{"formula": "Sc₅CoNi₄ (110) surface", "sg": "P4/mmm", "case": "4.4-Å-thick slab", "xc": "DFT-HSE06", "remark": "doubtful: it includes the strain energy of another functional's geometry", "specific surface energy [J m⁻²]": 1.49}
{"formula": "V₃N₂ (0001) surface", "sg": "R3̄c", "case": "9.4-Å-thick slab", "xc": "DFT-PBEsol", "specific surface energy [J m⁻²]": 3.06}
{"formula": "BaSrCdAs₂ (100) surface", "sg": "Cmc2₁", "case": "9.0-Å-thick slab", "xc": "DFT-HSE06", "specific surface energy [J m⁻²]": 0.80}
{"formula": "Au₈Sn (100) surface", "sg": "I4/mmm", "case": "8.8-Å-thick slab", "xc": "PET-OMAD-S (machine-learned potential)", "specific surface energy [J m⁻²]": 1.06}
{"formula": "LaIrGe₂Si (100) surface", "sg": "I4mm", "case": "6.6-Å-thick slab", "xc": "DFT-HSE06", "remark": "doubtful: it includes the strain energy of another functional's geometry", "specific surface energy [J m⁻²]": 1.20}
{"formula": "Ti4Ni2P3", "sg": "Amm2", "case": "(010) surface, 10.7 Å film", "xc": "DFT-r2SCAN", "specific surface energy [J m⁻²]": 2.24}
{"formula": "Nb₈V₂Mo (100) surface", "sg": "C2/m", "case": "15.1-Å-thick slab", "xc": "MACE-MPA-0 (machine-learned potential)", "specific surface energy [J m⁻²]": 2.27}
{"formula": "Ti₂NbCN₂ (001) surface", "sg": "I4/mmm", "case": "12.8-Å-thick slab", "xc": "DFT (LDA)", "remark": "doubtful: it includes the strain energy of another functional's geometry", "specific surface energy [J m⁻²]": 1.79}
{"formula": "Cd3Zn2Te5", "sg": "I-4m2", "case": "(100) surface, 6.7 Å film", "xc": "HISS", "remark": "doubtful: it includes the strain energy of another functional's geometry", "specific surface energy [J m⁻²]": 0.31}
{"formula": "cesium strontium chloride (100) surface", "sg": "P4/mbm", "case": "15.5-Å-thick slab", "xc": "BLYP", "specific surface energy [J m⁻²]": 0.24}
{"formula": "neptunium (100) surface", "sg": "P4/nmm", "case": "9.1-Å-thick slab", "xc": "DFT-HSE06", "remark": "doubtful: it includes the strain energy of another functional's geometry", "specific surface energy [J m⁻²]": 1.63}
{"formula": "Sr₅Ca₂ (110) surface", "sg": "C2/m", "case": "10.6-Å-thick slab", "xc": "PET-OMAD-S (machine-learned potential)", "specific surface energy [J m⁻²]": 0.41}
{"formula": "FePt₄Pd (110) surface", "sg": "P4/mmm", "case": "3.9-Å-thick slab", "xc": "vdW-DF2", "remark": "doubtful: it includes the strain energy of another functional's geometry", "specific surface energy [J m⁻²]": 1.43}
{"formula": "Sc₃Au₂Ga₄ (001) surface", "sg": "C2/m", "case": "14.6-Å-thick slab", "xc": "PET-MAD-S 1.6 (machine-learned potential)", "specific surface energy [J m⁻²]": 1.26}
{"formula": "Co₂Pd₆Ni (100) surface", "sg": "Fmmm", "case": "5.7-Å-thick slab", "xc": "DFT-r2SCAN", "specific surface energy [J m⁻²]": 1.83}
{"formula": "Ti₅Ru₆Sb (001) surface", "sg": "Immm", "case": "19.6-Å-thick slab", "xc": "HSEsol", "remark": "doubtful: it includes the strain energy of another functional's geometry", "specific surface energy [J m⁻²]": 3.26}
{"formula": "CdZn₂O₃ (100) surface", "sg": "I4̄m2", "case": "8.3-Å-thick slab", "xc": "PET-OMat-S+D3(BJ) (machine-learned potential)", "specific surface energy [J m⁻²]": 1.10}
{"formula": "Rb₂AgNbS₄ (010) surface", "sg": "Fddd", "case": "13.5-Å-thick slab", "xc": "PET-MAD-S 1.6 (machine-learned potential)", "specific surface energy [J m⁻²]": 0.25}
{"formula": "AgZn₂BO₄ (100) surface", "sg": "I4̄2m", "case": "7.1-Å-thick slab", "xc": "DFT-PBEsol", "specific surface energy [J m⁻²]": 1.47}
{"formula": "Sr₂PbSnO₆ (010) surface", "sg": "P2₁/c", "case": "8.8-Å-thick slab", "xc": "DFT-HSE06", "specific surface energy [J m⁻²]": 1.07}
{"formula": "dinickel silicide (111) surface", "sg": "Fm3̄m", "case": "9.1-Å-thick slab", "xc": "DFT (LDA)", "remark": "doubtful: it includes the strain energy of another functional's geometry", "specific surface energy [J m⁻²]": 1.72}
{"formula": "Ni2CuAl3", "sg": "P4/mmm", "case": "(110) surface, 8.2 Å film", "xc": "SevenNet-l3i5 (machine-learned potential)", "specific surface energy [J m⁻²]": 1.44}
{"formula": "YRuSi (010) surface", "sg": "Pnma", "case": "6.4-Å-thick slab", "xc": "PET-OMat-S (machine-learned potential)", "specific surface energy [J m⁻²]": 1.51}
{"formula": "PbO2", "sg": "Pnma", "case": "(001) surface, 11.3 Å film", "xc": "DFT-PBEsol", "specific surface energy [J m⁻²]": 1.23}